With r2SCAN meta-GGA, we obtain for MoSi2 (I4/mmm) (C11b structure, in shear on (013) along [100], other stresses relaxed) a frequency of the softest non-translational phonon mode in a small supercell under 17.5% shear strain (negative values denote imaginary modes) of 2.18 THz.
Calculations on an O atom (bonded to 1 In, 1 Ga and 2 Zn; 3.10 Å from the defect) at an O vacancy (charge 0; the missing O was bonded to 2 In and 2 Zn; nearest metals In at 1.4 Å, Zn at 2.0 Å, Zn at 2.0 Å, Zn at 3.3 Å and Ga at 3.3 Å) in amorphous InGaZnO4 (cooled at 270 K/ps) with HSE06 on r2SCAN geometries (remark: such values missed their lab check; a learned potential made the glass; the structure isn't a minimum in HSE06; includes a lasting rearrangement of the glass) yield a nuclear quadrupole coupling constant C_Q of ¹⁷O of -2.14 MHz.
With HSE06-D3//r2SCAN+rVV10, we obtain for SiH3(NMe2) adsorbed on fluorinated rutile TiO2(110), with 5.2 terminal F and 5.2 bridging F per nm² (adsorbed as the whole molecule, 0.87 per square nanometre) (remark: not checked against measurements; the program warned about an electronic state; the gap nearly closes, so it's sensitive to the cell and method; depends on the slab's thickness; the surface is metastable, as it has a lower form; at best metastable, as a reacted form is lower in r2SCAN+rVV10) an adsorption energy, defined as E(adsorbate/surface) − E(surface) − E(free adsorbate) of -0.54 eV.
Calculations on the reaction O-H* + butanal → O-(butanal·H)* on amorphous SiO2 film surface with an areal OH density of 4.1/nm² (1.45 nm² periodic slab model) with optB88-vdW//r2SCAN+rVV10 (remark: not checked against measurements; one patch of a glass that a learned potential made; the slab has a lower form) yield an energy of the adsorbed products relative to the separated reactants of -0.81 eV.
Calculations on a Zn atom (neighbours O at 1.94, 2.06 and 2.12 Å; H at 1.54 Å; nearest metal Zn at 2.95 Å; 1.54 Å from the defect) at interstitial H (charge -1; as H on metal; nearest metals Zn at 1.5 Å, Zn at 1.9 Å, Zn at 2.3 Å, In at 2.7 Å and Zn at 3.3 Å) in amorphous phase of In-Ga-Zn-O with 2:1:2 cation stoichiometry with LAK ΔSCF on r2SCAN geometries (remark: not checked against measurements; a learned potential made the glass; usually not the lowest form at this charge; includes a lasting rearrangement of the glass; without the cell's charged background, about 0.2 eV higher per unit of positive charge) yield a Zn 2p core-level binding energy shift relative to the Zn average in the defect-free film of 0.13 eV.
Calculations on the reaction MoOBr2* → MoBr2* + O* on Mo(321) with rev-vdW-DF2 (remark: this method puts whole depositions too far uphill; a pose with a barely broken bond is lower) yield a reaction energy at infinite separation of the adsorbed species of -0.61 eV.
Calculations on a defect pair of a nitrogen atom occupying an oxygen lattice site and an aluminum atom occupying a hafnium lattice site in m-hafnium(IV) oxide (charge +3, spin 1/2, on the O site with 3 Hf at a mean 2.08 Å, about C1 symmetry, nucleus: O with 1 N at 1.35 Å and 2 Hf at 2.16 to 2.29 Å, 1.35 Å from the atom with the most spin) with HSE06 hybrid DFT yield a ¹⁷O hyperfine coupling (Axx + Ayy + Azz)/3 of -11.1 MHz, a ¹⁷O dipolar hyperfine coupling T (A∥ = a_iso + 2T) of -20.6 MHz, a ¹⁷O quadrupole coupling constant of -12.8 MHz, a η_EFG of 0.57, a net unpaired spin inside the atomic Voronoi polyhedron of 0.108 electrons and an atomic s spin population ρs (PAW sphere) of 0.002 electrons.
Calculations on the product complex of the gas-phase reaction Si(CH3)2(N(CH3)2)2 + Si(NH2)4 → Si(CH3)2(NH2)(N(CH3)2) + Si(NH2)3(N(CH3)2) (singlet; second reactant: a molecular model of an amino group; surface modeled: silicon nitride) with ωB97X-D3(BJ) yield an entropy relative to the separated reactants at 298 K and 1 bar of -165.5 J/(mol K) and a Hirshfeld fragment charge (first reactant) of 0.03 e.
Calculations on the gas-phase dissociative ionization e⁻ + Te(iPr)2 → Te(iPr) + iPr⁺ + 2 e⁻ with B2GP-PLYP-D3(BJ)//ωB97X-D3(BJ) (remark: not checked against measurements; a structure keeps a stray imaginary mode) yield a thermodynamic threshold (T = 0 K) of 9.36 eV.
With RPBE on rescaled rev-vdW-DF2 geometries, we obtain for O adsorbed on Al-terminated Al3Ta(110) (1.4 O/nm², most stable site) (remark: the same calculation in rev-vdW-DF2 missed its lab check on pure metals) an adsorption energy of O relative to H2O(g) − H2(g) (negative = exothermic) of -1.21 eV.
With RPBE//r2SCAN+rVV10, we obtain for the etch step (*Si)2(*SiCl)SiCl + CF2(g) → (*Si)(*SiCl)SiCl-CF2-*Si (CF2 inserting into the Si-Si back bond) on Si(100)-(2×1):Cl with one Cl per dimer atom (lateral cell size: 1.18 nm²) (remark: r2SCAN+rVV10 missed its lab check on barriers) an Ea (from the adsorbed state) of 1.12 eV, a ΔETS vs. isolated reactants of 1.18 eV, a backward activation energy Ea,b of 1.51 eV and a ΔE‡_overall (maximum of Ej − Ei with state j after state i) of 1.18 eV.
Calculations on (1-ethyl-1,4-cyclohexadiene)(ethylbenzene)ruthenium adsorbed on bare Ru(0001) (1.01 nm² cell, gas at 10 Pa) with transition-state theory on r2SCAN+rVV10 (remark: crowded by its periodic images; the adsorbed molecule has a nearly broken bond) yield a log10 θeq of the intact molecule at 250 °C, neglecting reactions of 0.0.